[r2SCAN meta-GGA] Ti₄La₄SrO₁₅ (P321, No. 150): density = 6.09 g/cm³, energy above competing phases = 24 meV/atom, cohesive energy = 6.88 eV/atom
[r2SCAN meta-GGA] Ga₂SiAs₂ (Imm2, No. 44): density = 4.75 g/cm³, energy above competing phases = 38 meV/atom, cohesive energy = 3.54 eV/atom